* Mo3Co (space group Pm-3n): DFT-PBEsol elastic constant C44 92.12 GPa, largest spin moment on one atom 0.976 μB, Poisson's ratio (Hill average) 0.305, longitudinal speed of sound in a polycrystal 6.495 km/s, transverse speed of sound in a polycrystal 3.438 km/s, elastic Debye temperature 473.4 K
* CuCa2O4 (space group I4/mmm): MACE-MPA-0 (machine-learned potential) elastic constant C44 58.66 GPa, Poisson's ratio (Hill average) 0.289, longitudinal speed of sound in a polycrystal 6.955 km/s, transverse speed of sound in a polycrystal 3.790 km/s, elastic Debye temperature 546.9 K
* Sr2GeI6 (space group R-3m): PET-OMAD-S+D3(BJ) (machine-learned potential) elastic constant C44 8.78 GPa, Poisson's ratio (Hill average) 0.295
* V2TaSiC4 (space group P3m1): PET-OMAD-S (machine-learned potential) elastic constant C44 54.52 GPa, Poisson's ratio (Hill average) 0.337, longitudinal speed of sound in a polycrystal 6.944 km/s, transverse speed of sound in a polycrystal 3.445 km/s, elastic Debye temperature 507.4 K
* ordered Cd0.75Zn0.25S0.75Te0.25 (space group R3m): Stillinger-Weber (force field) elastic constant C44 32.40 GPa, Poisson's ratio (Hill average) 0.267, longitudinal speed of sound in a polycrystal 4.592 km/s, transverse speed of sound in a polycrystal 2.590 km/s, elastic Debye temperature 290.9 K
* AlRh2Cd (space group Fm-3m): DFT-PBEsol elastic constant C44 82.26 GPa, Poisson's ratio (Hill average) 0.332, longitudinal speed of sound in a polycrystal 5.371 km/s, transverse speed of sound in a polycrystal 2.692 km/s, elastic Debye temperature 367.9 K
* SnGeSiO6 (space group P312): SevenNet-l3i5 (machine-learned potential) elastic constant C44 122.7 GPa, Poisson's ratio (Hill average) 0.237, longitudinal speed of sound in a polycrystal 7.753 km/s, transverse speed of sound in a polycrystal 4.551 km/s, elastic Debye temperature 698.0 K
* HgCaBr2 (space group R-3m): DFT-PBEsol elastic constant C44 -0.27 GPa
* NaIBr6 (space group R-3): PET-MAD-S 1.6+D3(BJ) (machine-learned potential) elastic constant C44 7.21 GPa, Poisson's ratio (Hill average) 0.302, longitudinal speed of sound in a polycrystal 2.573 km/s, transverse speed of sound in a polycrystal 1.371 km/s, elastic Debye temperature 143.8 K
* ordered Mg0.2Hg0.8O (space group I4/m): SevenNet-l3i5 (machine-learned potential) elastic constant C44 34.49 GPa, Poisson's ratio (Hill average) 0.369, longitudinal speed of sound in a polycrystal 3.335 km/s, transverse speed of sound in a polycrystal 1.521 km/s, elastic Debye temperature 209.4 K
* P4Te3 (space group R-3m): PET-OMAD-S (machine-learned potential) elastic constant C44 45.48 GPa, Poisson's ratio (Hill average) 0.328, longitudinal speed of sound in a polycrystal 4.165 km/s, transverse speed of sound in a polycrystal 2.109 km/s, elastic Debye temperature 254.2 K
* AlAuHf (space group F-43m): DFT (LDA) elastic constant C44 77.61 GPa, Poisson's ratio (Hill average) 0.302, longitudinal speed of sound in a polycrystal 4.522 km/s, transverse speed of sound in a polycrystal 2.410 km/s, elastic Debye temperature 297.3 K
* Sn6STe5 (space group P-3m1): DFT (LDA) elastic constant C44 53.57 GPa, Poisson's ratio (Hill average) 0.230, longitudinal speed of sound in a polycrystal 3.825 km/s, transverse speed of sound in a polycrystal 2.264 km/s, elastic Debye temperature 242.7 K
* Nb2TaZrGe2 (space group P4mm): PET-OMat-S (machine-learned potential) elastic constant C44 68.93 GPa, Poisson's ratio (Hill average) 0.356
* In4CdSb4S (space group R3m): PET-OMAD-S (machine-learned potential) elastic constant C44 16.19 GPa, Poisson's ratio (Hill average) 0.302, longitudinal speed of sound in a polycrystal 3.472 km/s, transverse speed of sound in a polycrystal 1.850 km/s, elastic Debye temperature 192.3 K
* KBC (space group P-6m2): DFT-PBEsol elastic constant C44 49.03 GPa, Poisson's ratio (Hill average) 0.185, longitudinal speed of sound in a polycrystal 9.235 km/s, transverse speed of sound in a polycrystal 5.739 km/s, elastic Debye temperature 839.8 K
* GaZn3ScO6 (space group R3m): MACE-MPA-0 (machine-learned potential) elastic constant C44 41.80 GPa, Poisson's ratio (Hill average) 0.343, longitudinal speed of sound in a polycrystal 6.496 km/s, transverse speed of sound in a polycrystal 3.175 km/s, elastic Debye temperature 463.9 K
* ordered Mg0.4Cd0.6S (space group I-4m2): PET-OMAD-S (machine-learned potential) elastic constant C44 24.77 GPa, Poisson's ratio (Hill average) 0.368, longitudinal speed of sound in a polycrystal 4.604 km/s, transverse speed of sound in a polycrystal 2.103 km/s, elastic Debye temperature 245.3 K
* CuPtBa2Sb2 (space group P-6m2): PET-OMAD-S (machine-learned potential) elastic constant C44 23.69 GPa, Poisson's ratio (Hill average) 0.312, longitudinal speed of sound in a polycrystal 3.364 km/s, transverse speed of sound in a polycrystal 1.758 km/s, elastic Debye temperature 191.5 K
* NiRh4Al5 (space group P4/m): MACE-MPA-0 (machine-learned potential) (remark: doubtful: the cell is unstable against strain in DFT) elastic constant C44 113.8 GPa, Poisson's ratio (Hill average) 0.291, longitudinal speed of sound in a polycrystal 6.493 km/s, transverse speed of sound in a polycrystal 3.527 km/s, elastic Debye temperature 494.9 K
* SnAl2ZnO6 (space group P-3m1): rev-vdW-DF2 elastic constant C44 43.41 GPa, Poisson's ratio (Hill average) 0.246
* VBaPO6 (space group P312): PET-OMAD-S (machine-learned potential) elastic constant C44 39.36 GPa, Poisson's ratio (Hill average) 0.320, longitudinal speed of sound in a polycrystal 6.330 km/s, transverse speed of sound in a polycrystal 3.260 km/s, elastic Debye temperature 465.0 K
* Y2NiZn (space group Fm-3m): SOGGA elastic constant C44 38.23 GPa, Drude plasma energy (mean over directions) 4.096 eV, resistivity times mean free path, ρλ (mean over directions) 14.84 10⁻¹⁶ Ω m², Poisson's ratio (Hill average) 0.298, longitudinal speed of sound in a polycrystal 4.554 km/s, transverse speed of sound in a polycrystal 2.443 km/s
* ordered Ba0.25Ca0.75Al2 (space group P3m1): PET-OMat-S (machine-learned potential) elastic constant C44 33.57 GPa, Poisson's ratio (Hill average) 0.201, longitudinal speed of sound in a polycrystal 5.841 km/s, transverse speed of sound in a polycrystal 3.575 km/s, elastic Debye temperature 414.2 K